crystal & space group & case & functional & remark & result & expt. \\
\hline
HfSnO4 & Cmmm & - & DFT-LDA & doubtful: it includes the strain energy of another functional's geometry & ΔE_f -3.01 eV/atom & - \\
GeSi2N4 & R3m & S_N defect (site 4 of 4), substituted fraction x = 1/16 & DFT (PBE) & - & computed maximum gap around the Fermi energy 0.913 eV; computed HOMO-LUMO energy gap ΔE_HL 0.000 eV & - \\
SnSSe & P2/m & - & PET-OMAD-S+D3(BJ) (machine-learned potential) & - & mean atomic volume 22.4 Å³ per atom & - \\
Pd2CaAs2(100) surface & I4/mmm & slab thickness = 8.7 Å & revPBE & doubtful: it includes the strain energy of another functional's geometry & surface energy per unit area 0.73 J/m² & - \\
Mo3WTe5Se3 & Pm & - & rev-vdW-DF2 & doubtful & m_e* 0.54 mₑ & - \\
copper germanide & P-6m2 & In_Ge defect, substituted fraction x = 1/9 & DFT (PBEsol) & - & substitution energy E_sub 0.49 eV & - \\
WC-type molybdenum phosphide(11-20) surface & - & slab thickness = 6.4 Å & DFT (PBEsol) & doubtful: it includes the strain energy of another functional's geometry & surface energy per unit area 2.66 J/m² & - \\
Al & Fm-3m & (111) surface, 7.0 Å film & DFT (PBE) & - & surface energy per unit area 0.80 J/m² & Al (Fm-3m): mean surface energy 1.08 J/m² (at the melting point) \\
antiperovskite TlY3C & - & neutral Y_Tl defect, 40-site supercell, all Δμ = 0 relative to the elemental phases & SevenNet-0+D3(BJ) (machine-learned potential) & - & defect formation energy 1.83 eV & - \\
InAlO3(11-20) surface & R3c & slab thickness = 7.7 Å & DFT-LDA & - & computed lowest direct bandgap 1.682 eV & - \\
krutaite (copper diselenide) & - & (001) face, slab thickness = 12.1 Å & DFT-LDA & - & DOS near E_F (about ±0.2 eV) 0.561 states/eV per atom & - \\
Fe5ZnO8 & F-43m & - & DFT (PBEsol) & not the ground state & mean atomic volume 9.4 Å³ per atom & - \\
LuF3 & P-3m1 & (10-10) surface, 16.5 Å film & r2SCAN meta-GGA & - & computed energy band gap 7.94 eV & - \\
Zr3HfSr2Ba2O12 & P-1 & - & r2SCAN meta-GGA & - & formation energy referenced to the Cmcm phases of BaSrHf2O6 and BaSrZr2O6 0.351 meV per atom & - \\
zinc-blende SiGe & F-43m & - & r2SCAN meta-GGA & - & computed energy band gap 0.78 eV & Si0.5Ge0.5 (alloy, amorphous): optical gap 1.45 eV (film, hydrogenated a-Si,Ge:H, about 50 at.% Ge, glow discharge, Tauc plot) \\
TiTa2C3(001) surface & Immm & slab thickness = 18.8 Å & DFT (PBE) & - & work function φ 3.99 eV & - \\